Simulation summary

Within r2SCAN+rVV10, the (10-1) facet of Cu2ZnGeTe3S (Cm) (Ge-terminated, with Cu2Zn beneath and, on the other side, Te2S-terminated, with Te beneath) is found to have a mean surface energy of 0.52 J/m² and a mean tensile surface stress averaged over directions of 0.4 N/m.
The (100) surface of Ru2TiSi (Fm-3m) (ending in 2 Ru over TiSi and, on the other side, ending in TiSi over 2 Ru) was studied in DFT-r2SCAN, where its mean surface energy equals 3.23 J/m² and its mean tensile surface stress averaged over directions equals 4.2 N/m.
Within DFT-r2SCAN, the (0001) facet of Nb2W3Mo2 (R-3m) (Mo-terminated, with W beneath and, on the other side, Nb-terminated, with W beneath) is found to have a mean surface energy of 3.45 J/m² and a mean tensile surface stress averaged over directions of 2.8 N/m.
The (0001) facet of Zr10Al6O (P-31m) (terminated by 2 Zr, with Zr3Al3 beneath and, on the other side, Zr3Al3-terminated, with Zr2O beneath) was studied in DFT-r2SCAN, where its mean surface energy equals 1.77 J/m² and its mean tensile surface stress averaged over directions equals 1.4 N/m.
Within DFT-r2SCAN, the (10-11) facet of Ta4Nb3 (R-3m) (Nb-terminated, with Nb and Ta beneath and, on the other side, Nb-terminated, with Ta beneath) is found to have a mean surface energy of 2.68 J/m² and a mean tensile surface stress averaged over directions of 1.5 N/m.
The (010) facet of CaCu5Al7 (Imm2) (CaCuAl3-terminated, with Al beneath and, on the other side, Al-terminated, with Al and 4 Cu beneath) was studied in DFT-r2SCAN, where its mean surface energy equals 1.30 J/m² and its mean tensile surface stress averaged over directions equals 1.7 N/m.
The (100) facet of Ba2IrPtZn6 (Fm-3m) (Ba2Zn2-terminated, with IrPtZn4 beneath and, on the other side, IrPtZn4-terminated, with Ba2Zn2 beneath) was studied in DFT-r2SCAN, where its mean surface energy equals 1.00 J/m² and its mean tensile surface stress averaged over directions equals 1.0 N/m.
The (041) facet of Ba4InIrO8 (Cmmm) (BaO-terminated, with 2 O beneath and, on the other side, BaO-terminated, with In and 2 O beneath) was studied in DFT-r2SCAN, where its mean surface energy equals 0.86 J/m² and its mean tensile surface stress averaged over directions equals 0.5 N/m.
Within DFT-r2SCAN, the (112) facet of La2PdGa7 (P4mm) (PdGa-terminated, with La2Ga4 beneath and, on the other side, terminated by 2 Ga, with La2Ga4 beneath) is found to have a mean surface energy of 0.96 J/m² and a mean tensile surface stress averaged over directions of 1.8 N/m.
Within DFT-r2SCAN, the (102) facet of Cu2InGaSe4 (I-4) (Se-terminated, with Cu2InGaSe2 beneath) is found to have a mean surface energy of 0.46 J/m² and a mean tensile surface stress averaged over directions of 0.4 N/m.
The (11-20) surface of Sc3Ni2RhSn3 (P-62m) (ending in 2 Sc over Sn and, on the other side, ending in Sc over Ni2Rh) was studied in DFT-r2SCAN, where its mean surface energy equals 1.61 J/m² and its mean tensile surface stress averaged over directions equals 0.0 N/m.
Within DFT-r2SCAN, the (110) facet of VPt3 (Pm-3m) (VPt-terminated, with 2 Pt beneath and, on the other side, terminated by 2 Pt, with VPt beneath) is found to have a mean surface energy of 2.31 J/m² and a mean tensile surface stress averaged over directions of 2.1 N/m.
The (010) facet of Ba4AgZn3 (Pmm2) (Ba2AgZn-terminated, with Ba2Zn2 beneath and, on the other side, Ba2Zn2-terminated, with Ba2AgZn beneath) was studied in DFT-r2SCAN, where its mean surface energy equals 0.46 J/m² and its mean tensile surface stress averaged over directions equals 0.2 N/m.
The (103) facet of CuIn2AsSe2 (I-4m2) (Se-terminated, with As, Se and CuIn2 beneath and, on the other side, CuIn2-terminated, with Se beneath) was studied in r2SCAN+rVV10, where its mean surface energy equals 0.83 J/m² and its mean tensile surface stress averaged over directions equals 0.8 N/m.
The (10-10) facet of Ba3CaIr2O9 (P-3m1) (terminated by 2 O, with BaIr beneath and, on the other side, BaCaO-terminated, with 2 O beneath) was studied in DFT-r2SCAN, where its mean surface energy equals 1.46 J/m² and its mean tensile surface stress averaged over directions equals 0.6 N/m.
Within r2SCAN+rVV10, the (110) facet of HgZnSe2 (Pna21) (Hg-terminated, with Se beneath and, on the other side, HgSe-terminated, with HgSe beneath) is found to have a mean surface energy of 0.36 J/m² and a mean tensile surface stress averaged over directions of 0.2 N/m.